Formula, System, Functional, Remark, pre-reactive complex energy relative to the separated reactants (free molecule and empty glass) [eV]
"a-SiCN:H (39 at.% H, Si36N22C28H54)", "reaction Si-N + HF → Si-F + H-N of one molecule with one Si-N bond, at one 1.77 Å bond picked for a low transition state, with the attacked Si bonded to 1 H and 3 N, and the leaving N to 1 H and 2 Si at angles of 114° and 126° to the bond", PBE0-D3(BJ) on r²SCAN+rVV10 geometries, not checked against measurements; the glass is a bond-switching model, -0.67